Computed values

1. adsorbed HCOOH on Ir(211): detailed balance with unit sticking on RPBE//rev-vdW-DF2 (remark: the same calculation in rev-vdW-DF2 missed its lab check on binding energies) log10(k_des/s⁻¹) at 200 °C 12.0, log10(k_des/s⁻¹) at 300 °C 12.7, log10(k_des/s⁻¹) at 400 °C 13.2
2. one C atom on free-standing monolayer h-BN with a divacancy: RPBE-D3(0) on r2SCAN+rVV10 geometries (remark: barely checked against measurements) binding energy Eb at the lowest-energy site (with respect to the isolated atom, positive for binding) 8.84 eV
3. decomposition of adsorbed Ru(CO)₂ to adsorbed Ru(CO) and adsorbed CO on the Ru(0001) surface: rev-vdW-DF2 (remark: this method missed its lab check) activation energy (Ea) relative to the adsorbed reactant state 0.41 eV
4. disordered RuO2 layer on Ru(0001), with 3.8 OH per nm² (a model of ruthenium's native oxide), reaction MoCl5 → MoCl4* + Cl* at a full inhibitor layer of (dimethylamino)trimethylsilane (bound by SiMe3(NMe2) + H* → SiC3H9* + C2H7N; 2.5 per nm²), less one molecule per cell,, 1.57 nm² cell: r2SCAN+rVV10 (remark: one patch of a glass that a learned potential made) Mo–Cl distance between the reacting atoms in the transition state 3.27 Å, Cl–Ru distance between the reacting atoms in the transition state 2.28 Å